First-principles data

clean (10-10)-oriented AlN surface, Al atom (in C2H6Al; bonded to 2 C, and to 2 N of the surface) of reacted AlMe3 (split into C2H6Al (on Al and N) and CH3 (on Al)), areal coverage of 1.08 per square nanometer / r2SCAN ΔSCF on r2SCAN+rVV10 geometries (remark: its lab check passed, but had no case like this; other products may be lower) / Al 2p3/2 core-level shift with respect to the substrate line 1.04 eV / initial-state contribution to the substrate-referenced aluminum 2p3/2 binding-energy shift 0.86 eV / screening component of the substrate-referenced aluminum 2p3/2 binding-energy shift 0.18 eV
InGaZnO₄ with an amorphous structure, Zn atom (neighbours O at 1.91, 1.93, 1.97 and 2.09 Å; nearest metal Ga at 3.06 Å; 4.44 Å from the defect) at an O vacancy holding one H (charge 0; as H on metal; the missing O was bonded to 2 Ga and 1 Zn; nearest metals Ga at 1.9 Å, Zn at 2.5 Å, Ga at 2.9 Å, Ga at 3.0 Å and In at 3.6 Å) / HSE06 on r2SCAN geometries (remark: not checked against measurements; a learned potential made the glass; the isotropic part lacks core polarization; this form is never the stable one in HSE06) / ⁶⁷Zn isotropic hyperfine parameter A_iso 10.0 MHz / ⁶⁷Zn hyperfine principal value (smallest in magnitude) 9.4 MHz / intermediate-magnitude principal value of the ⁶⁷Zn hyperfine tensor 9.5 MHz / zinc-67 principal hyperfine parameter A of largest magnitude 11.0 MHz
dissociation step *Al(C₂H₅)Cl₂ → *AlCl₂ + *C₂H₅ on the (110) facet of NiAl terminated by both Al and Ni / harmonic transition-state theory on r2SCAN+rVV10//rev-vdW-DF2 (remark: the same calculation in rev-vdW-DF2 missed its lab check on barriers) / log10 of the forward rate coefficient in s⁻¹ at 200 °C 5.0 / log10 of the forward rate coefficient in s⁻¹ at 300 °C 6.3 / log10 of the forward rate coefficient in s⁻¹ at 400 °C 7.2 / log10 k_b (s⁻¹ per site, unit coverages) at 300 °C 10.1 / log₁₀ of the surface reaction probability per collision from the gas phase at 300 °C 0.0
surface reaction AlHF_ads → AlH_ads + F_ads on IrAl(110), Al/Ir termination / RPBE//rev-vdW-DF2 (remark: this method puts whole depositions too far uphill; a bond is so stretched that an adsorbate may be little more than its pieces) / reaction energy relative to isolated adsorbed species, without coadsorbate interactions 1.59 eV
surface reaction cyclo[C(C)CCHCHCH](a) → CCHCHCHCC(a) on the Ru(0001) facet / rev-vdW-DF2 (remark: not checked against measurements) / reaction energy relative to isolated adsorbed species, without coadsorbate interactions -0.43 eV
methylated amorphous SiO2 (a model of SiOCH), with 2.8 Si-CH3 and 1.4 OH per nm², reaction O-H* + SiMe2(nBu)(NMe2) → O-SiMe2(nBu)* + HNMe2 (SiMe2(nBu)(NMe2) = butyl(dimethylamino)dimethylsilane), 1.45 nm² cell / r2SCAN+rVV10 (remark: not checked against measurements; one patch of a glass that a learned potential made; the slab may have a lower form) / ΔE_rxn (separated reactants → adsorbed products) -1.55 eV / net reaction energy with reactants and products at infinite separation -1.28 eV / energy required to desorb the gaseous product 0.27 eV
cubic Ta in No. 229, Cu interstitial migration / r2SCAN meta-GGA (remark: not checked against measurements) / solution energy at the highest saddle point, relative to bulk Cu 3.46 eV
W_3/ZrN(100) (clean surface), most stable isomer lying flat on the surface / r2SCAN+rVV10 / minimum intra-cluster W-W bond length 2.44 Å / distance to the nearest surface N atom 2.00 Å / Bader net charge on the supported cluster (positive = electron-deficient) -0.57 e / net Hirshfeld spin moment of the cluster 0.9 Bohr magnetons / cluster/support interaction energy with the isolated cluster kept at its adsorbed geometry (positive for attraction) 9.97 eV
EtCp-covered CoSi(100) with Co/Si termination, surface cell area 1.56 nm² / optB88-vdW//rev-vdW-DF2 (remark: not checked against measurements) / E_form per adsorbate (mean, 0.6 nm⁻², reference states CH₄(g), H₂(g)) 5.57 eV / E_form per adsorbate (mean, 1.3 nm⁻², reference states CH₄(g), H₂(g)) 5.55 eV / E_form per adsorbate (mean, 1.9 nm⁻², reference states CH₄(g), H₂(g)) 5.61 eV / E_form per adsorbate (mean, 2.6 nm⁻², reference states CH₄(g), H₂(g)) 5.67 eV / E_form per adsorbate (mean, 3.8 nm⁻², reference states CH₄(g), H₂(g)) 6.25 eV
Si-terminated TiSi(210) slab with Ti(C₆H₆)₂ adsorbed (bulk axes b < c < a) / rev-vdW-DF2 (remark: this method missed its lab check on binding energies) / free energy of adsorption with harmonic vibrational contributions at 200 °C and 10 Pa 0.25 eV / free energy of adsorption with harmonic vibrational contributions at 300 °C and 10 Pa 0.50 eV / free energy of adsorption with harmonic vibrational contributions at 400 °C and 10 Pa 0.75 eV
W-substituted (112)[1-10] STGB (Mo site) of C11b MoSi₂, segregant areal density 2.44 nm^-2 / r2SCAN + Landauer transport (remark: this method missed its lab check on pure metals' clean boundaries; the solute hardly binds there; the solute's site lies off the boundary plane; may not be converged; sensitive to the cell, as the crystal has few channels) / additional specific resistance due to the solute 0.1 fΩ m² / area-normalized resistance 14.9 fΩ m² / average electron reflection coefficient 65.9 % / area-normalized Landauer conductance 0.04426 ×10¹⁵ S/m²
monoclinic P21/c phase of ZrO₂ with 3.12% of the O atoms removed for charge compensation and 12.5% of the cations replaced by Al, layer by layer, in adjacent cation planes normal to the b axis of the ferroelectric phase, Zr₂₈Al₄O₆₂ cell at its equilibrium lattice parameters / DFT (PBEsol) (remark: not checked against measurements) / calculated energy gap (counting any defect levels) 3.7 eV
MgAg2In in Fm-3m / PBEsol + Boltzmann transport (remark: the same calculation in r2SCAN missed its lab check; the lattice has imaginary phonons at 295 K in one or more functionals) / resistivity due to electron-phonon scattering at 295 K 6.33 μΩ·cm / resistivity due to electron-phonon scattering at 373 K 8.06 μΩ·cm / resistivity due to electron-phonon scattering at 673 K 14.7 μΩ·cm
SbBr₃⁺ + O + 2e⁻ channel in electron ionization of gaseous SbOBr₃ / PBE0-D3(BJ)//ωB97X-D3(BJ) (remark: not checked against measurements) / thermochemical reaction threshold ΔE(0 K) 11.85 eV
zinc-blende BP in F-43m, Sn on B's site, charge +1, no free-carrier scattering, 1e20 defects/cm³ / r2SCAN + T-matrix and Boltzmann transport (remark: this method missed its lab check on dopants that give free carriers) / mean phonon-defect scattering rate τ⁻¹ at a frequency of 1.5 THz 0.60 ns⁻¹ / mean phonon-defect scattering rate τ⁻¹ at a frequency of 2 THz 2.6 ns⁻¹ / mean phonon-defect scattering rate τ⁻¹ at a frequency of 3 THz 54 ns⁻¹ / mean phonon-defect scattering rate τ⁻¹ at a frequency of 4 THz 590 ns⁻¹ / mean phonon-defect scattering rate τ⁻¹ at a frequency of 6 THz 63 ns⁻¹ / mean phonon-defect scattering rate τ⁻¹ at a frequency of 8 THz 110 ns⁻¹
the third transition state in the aqueous cleavage of the Ge-Si bond of Ge(SiH3)(OH)2-SiH3 (a cluster model of SiGe) by F⁻ with NH4⁺, 3 further explicit waters, etchant at 1 mol/L, its parts already together, associative path; at this point: 2 H transfers / B3LYP-D4/C-PCM / distance between the central Ge and the leaving Si 4.024 Å / magnitude of the imaginary frequency ν‡ 1248 cm-1
interstitial H in amorphous In-Zn oxide (In:Zn = 1:5), 150-atom sample no. 5, Fermi level at the conduction band minimum, against ½H2 / r2SCAN meta-GGA (remark: a learned potential made the glass; not checked against measurements) / formation energy of the energetically most favourable site, charge +1 -1.14 eV / minimum formation energy across sites in the -1 charge state, excluding non-hydride configurations at -1 1.02 eV
short-circuited metal-ferroelectric-metal capacitor of P4mm PbTiO₃(001) with SrO-terminated SrVO₃(001) as the metal, 17 cation planes thick, ending in TiO2, cubic perovskite SrVO3 strained to fit the film, abrupt single-domain model, at the interface that the polarization points toward / r2SCAN+rVV10 (remark: not checked against measurements) / areal density of Ti(film)–O(electrode) contacts 6.6 per nm² / shortest distance from a film titanium atom to an electrode oxygen atom 1.84 Å / mean interfacial bond length between film Ti and electrode O 1.84 Å / areal density of O(film)–Sr(electrode) contacts 26.6 per nm² / shortest distance from a film oxygen atom to an electrode strontium atom 2.86 Å / mean interfacial bond length between film O and electrode Sr 2.86 Å
unsupported (110) slab of rutile GeO₂ (space group P42/mnm) containing 4 cation layers, double-sided adsorption, 4 H₂O per side per (2×1) cell of 36 Å² / r2SCAN+rVV10 (remark: not checked against measurements) / ECoN in cation layer 1 from the surface (mean of both sides) 5.9 / ECoN in cation layer 2 from the surface (mean of both sides) 6.0
orthorhombic Al₂Ti in No. 65, Ti self-interstitial, with lattice parameters ordered a < b / DFT (PBEsol) (remark: the same calculation in r2SCAN missed its lab check on diffusion in compounds; a lower path may exist; may not be converged with the cell's size) / migration energy along the c axis 1.34 eV / activation enthalpy for diffusion parallel to c, ΔH_f + ΔH_m, at stoichiometry and 300 °C 5.51 eV
product adduct of Al(CH₃O)(CH₃)₂ and Si(CH₃)(OSiH₃)₃ resulting from the gas-phase reaction between Al(CH₃)₃ and Si(OCH₃)(OSiH₃)₃, singlet; second reactant: a molecular model of a methoxy group; surface modeled: silica / ωB97X-D3(BJ) / r_Si–C (bond formed during the reaction) 1.84 Å / Mayer bond order (MBO) of the Si–C bond created during the reaction 1.22
freestanding monolayer 2H-MoS₂ with NO at the S site / dielectric-dependent range-separated hybrid r2SCAN (remark: the same atoms are lower as another defect; such values missed their lab check) / trap level E_t − E_v (0/+) 0.21 eV / trap depth E_c − E_t (0/+) 2.55 eV / vacuum-referenced (+1/0) charge transition level -6.45 eV / trap level E_t − E_v (−/0) 1.47 eV / trap depth E_c − E_t (−/0) 1.28 eV / vacuum-referenced (0/-1) charge transition level -5.19 eV
gaseous Ni(EtCp), name: (ethylcyclopentadienyl)nickel / binary-encounter-Bethe (BEB) theory on Hartree-Fock orbitals with an ωB97M-V threshold (remark: not checked against measurements; Hartree-Fock's electronic state may differ from DFT's) / total EI cross section (8 eV) 0.380 Å² / total EI cross section (10 eV) 1.27 Å² / total EI cross section (12 eV) 2.11 Å² / total EI cross section (15 eV) 3.71 Å² / total EI cross section (20 eV) 7.20 Å² / total EI cross section (30 eV) 12.6 Å²
individual Al atom on a free-standing graphene membrane with one C vacancy, its 3 undercoordinated neighbours replaced by N, at the first-order saddle point of the penetration path / r2SCAN+rVV10 / distance of the atom from the monolayer mid-plane 0.00 Å / Bader charge of Al 2.49 e / nearest-neighbour Al–N distance 1.68 Å / E_def of the sheet 1.67 eV
monoclinic HfO₂, Co in an interstitial position, charge 0, spin 1/2, about C1 symmetry, nucleus: Hf with 7 O at 2.06 to 2.28 Å and 1 Co at 2.71 Å, 2.71 Å from the atom with the most spin / HSE06 hybrid DFT / N↑ − N↓ in the atom's Voronoi cell -0.092 electrons / atomic s spin population ρ_s (PAW sphere) -0.001 electrons / spin-up minus spin-down p occupation in the atom's PAW sphere -0.002 electrons / atomic d spin population ρ_d (PAW sphere) -0.077 electrons
wurtzite AlN with Ca on 4.17% of the cation sites and Hf on 4.17% of the cation sites, stress-free, one quasi-random Al44Ca2Hf2N48 cell, lowest unconstrained path found for polarization reversal in 48 formula units / HSE06 on r2SCAN+rVV10 geometries / calculated energy gap (at the transition state) 4.5 eV
Zn(NH₃)₂(H₂O)₄²⁺ (aq), singlet octahedral complex / ωB97M-V/SMD//B3LYP-D4 with no outer waters / Zn–NH3 Wiberg bond index 0.17 / Wiberg index of the zinc–water bond 0.09
H-passivated Si(001)-2×1, except at the reaction site, with a single subsurface C atom just below that site, reaction Si2H6(g) → SiH3* + SiH3* (dissociative adsorption) at the two atoms of one dimer (bare Si and bare Si), 2.36 nm² surface cell / transition-state theory on HSE06-D3(BJ)//r2SCAN+rVV10 (remark: r2SCAN+rVV10 missed its lab check on barriers; a lower path may exist) / log10 of the reaction rate per free site in s⁻¹ from the gas at 1 Torr and 400 °C 2.8 / log10 of the reaction rate per free site in s⁻¹ from the gas at 1 Torr and 600 °C 2.7 / log10 of the reaction rate per free site in s⁻¹ from the gas at 1 Torr and 800 °C 2.6 / log10 of the reaction rate per free site in s⁻¹ from the gas at 1 Torr and 1000 °C 2.7 / log10 of the rate coefficient in s⁻¹ for crossing the barrier out of the adsorbed state at 400 °C 8.7 / log10 of the rate coefficient in s⁻¹ for crossing the barrier out of the adsorbed state at 600 °C 9.6
B2H6 adsorbed on bare Ir(111), coverage 0.98 per nm², reacted: split into B2H3 (on Ir) and 3 × H (on Ir), 4 B-H bonds opened / r2SCAN+rVV10 / non-local van der Waals contribution to the adsorption energy -0.42 eV
gas-phase reaction V(NtBu)(NH2)3 → V(NtBu)(NH2)2 + NH2 / a collision-limit estimate on r2SCAN-D4//PBE0-D3(BJ) (remark: not checked against measurements) / upper bound on log10(k∞/s⁻¹) at 200 °C -16.0 / upper bound on log10(k∞/s⁻¹) at 300 °C -9.9 / upper bound on log10(k∞/s⁻¹) at 400 °C -5.6
F⁻ formation from gaseous GaF₃(CO) by electron-induced ion-pair dissociation, leaving GaF₂(CO)⁺ / ωB97M-V//ωB97X-D3(BJ) (remark: not checked against measurements) / thermochemical reaction threshold ΔE(0 K) 10.18 eV
rutile TiO2 with 1 Mg for Ti and 1 O vacancy in 8 formula units, lowest arrangement found, (110) film at -2% biaxial strain, space group Cm, the ideal rutile cell's axes a ≤ b / r2SCAN+rVV10 (remark: this method missed its lab check; for one orientation of the dopants; the cell is polar, so this may be a frozen ferroelectric's response; r2SCAN+rVV10 missed a lab check of how strain shifts anatase's soft mode; undoped rutile TiO2 comes out much too soft) / ω_soft (E ∥ a) 95 cm-1 / soft-mode frequency along the b axis 95 cm-1 / polar soft-mode frequency ω_SM along c 165 cm-1 / soft-mode fraction of the ionic dielectric tensor component ε_ion,aa 0.31 / fractional soft-mode contribution to ε_ion along b 0.31 / relative weight of the soft mode in the phonon part of the permittivity (E ∥ c) 0.20